| crystal | case | method | remark | trap level E_t(-1/-2) measured from E_V of the WSe2 monolayer [eV] | trap level E_t(-2/-3) measured from E_V of the WSe2 monolayer [eV] | trap level E_t(-3/-4) measured from E_V of the WSe2 monolayer [eV] |
|---|---|---|---|---|---|---|
| Se vacancy with added 2 H near the interface of amorphous HfO2 on monolayer WSe2 | distance to interface 1 = 1.6 Å, in 1L-WSe2 | TASK | one site in one model; one charge is only metastable; the same calculation in HSE06 missed its lab check | 1.61 | 1.88 | 2.44 |